First-principles data

CdCo3Ge2 (P6/mmm) was studied in PBEsol, where its elastic stiffness coefficient c$_{33}$ equals 259.4 GPa, its elastic stiffness coefficient c$_{44}$ equals 84.66 GPa, its maximum atom-resolved spin moment equals 0.316 μB, its ν$_H$ equals 0.284, its speed of sound (longitudinal, polycrystalline) equals 5.595 km s⁻¹ and its shear sound speed (polycrystalline) equals 3.072 km s⁻¹. CsFH$_2$Sr (P4/mmm, #123) (under an applied pressure of 0.5 GPa) was studied in PBEsol, where its V/N equals 21.3 Å³/atom. Ag$_2$Cu$_2$Te$_4$Ti (I-42m, #121) was studied in HSE06, where its lowest q = 0 optical phonon frequency ν$_{opt}$ (minus sign if imaginary) equals 43.73 cm^-1. Within r²SCAN, Hf$_2$Mo$_2$V (R-3m, #166) (+3.6% [11-20] uniaxial strain, lateral dimensions fixed) is found to have a lowest q = 0 optical phonon frequency ν$_{opt}$ (minus sign if imaginary) of 117.3 cm^-1. Within GW (G0W0 from r2SCAN), barium nitride hydride (P-3m1, #164) is found to have a calculated direct band gap of 2.315 eV. Within optB88-vdW, Ba$_2$Cl$_2$SiSr (Immm, #71) is found to have a lowest q = 0 optical phonon frequency ν$_{opt}$ (minus sign if imaginary) of 62.94 cm^-1. Si$_3$Sn (P-3m1, #164) (+4.5% strain applied along the [0001] axis) was studied in MS0, where its strain energy equals 23.73 meV per atom and its uniaxial stress (tension positive) equals 7.462 GPa. isokite (CaFMgO$_4$P) (shear strain of +2.25% between the [100] and [010] directions) was studied in r²SCAN, where its average distance from each atom to its closest neighbor equals 1.713 Å, its minimum first-shell distance around Mg equals 1.879 Å and its longest Mg–neighbour distance in the first coordination sphere equals 2.129 Å. GaInSe$_2$ (P3m1, #156) (shear strain of +1.5% between the [11-20] and [0001] directions) was studied in HSE06+D3, where its calculated VBM–CBM gap equals 1.35 eV. Within TM, BeCl$_4$Li$_2$ (I-42m, #121) is found to have a V/N of 20.6 Å³/atom. Within rev-vdW-DF2, Ge$_2$HfO$_8$Ti (Cm, #8) (remark: doubtful: it includes the strain energy of another functional's geometry) is found to have a heat of formation of -2.57 eV atom⁻¹. Within PBEsol, C$_6$Hf$_3$NbTa$_2$ (P-3m1, #164) (keeping the Ti$_3$Ta$_2$NbC$_6$ lattice) is found to have an electron-phonon resistivity at 300 K of 11.2 μΩ·cm.